Simulation summary

Calculations on LuHfTaO6 [Imm2] with DFT-r2SCAN yield an enthalpy of formation of -3.46 eV/atom. Calculations on the niobium vanadium iodide NbVI6 [P2/m, no. 10] with r²SCAN+rVV10 yield a maximum atomic magnetic moment μ_max of 2.47 Bohr magnetons, a saturation magnetic polarisation Js of 0.00 T, a modulus of the electron spin polarization P(EF) of 100 % and a FM stabilisation energy against the most favourable competing order of -14 meV per magnetic atom.